DFT results

a-Si0.35Ba0.33Al0.32O1.02N0.32 by r²SCAN+rVV10 (remark: a learned potential made the glass; this method failed its lab check; its conductivities tend to be low) -> k_AF (T = 100 K) 0.319 W/m·K, k_AF (T = 150 K) 0.434 W/m·K, k_AF (T = 200 K) 0.516 W/m·K, k_AF (T = 250 K) 0.575 W/m·K, k_AF (T = 400 K) 0.675 W/m·K, k_AF (T = 500 K) 0.708 W/m·K
amorphous W50B37Si8Ta5 by r²SCAN (remark: a learned potential made the glass) -> 300 K resistivity by the Kubo-Greenwood (KG) method 177 micro-ohm cm
Ca68Zr20Mg5B7 amorphous alloy (at.%) by r²SCAN (remark: a learned potential made the glass; the alloy has partly unmixed; this method failed its lab check) -> thermal conductivity (electron + phonon) at 100 K 2.42 W/m·K, thermal conductivity (electron + phonon) at 150 K 3.50 W/m·K, thermal conductivity (electron + phonon) at 200 K 4.55 W/m·K, thermal conductivity (electron + phonon) at 250 K 5.59 W/m·K, thermal conductivity (electron + phonon) at 400 K 8.64 W/m·K, thermal conductivity (electron + phonon) at 500 K 10.6 W/m·K
a-H34Si66 (2.218 g/cc) by r²SCAN+rVV10 (remark: a learned potential made the glass; this method failed its lab check; its conductivities tend to be low) -> k_AF (T = 600 K) 0.639 W/m·K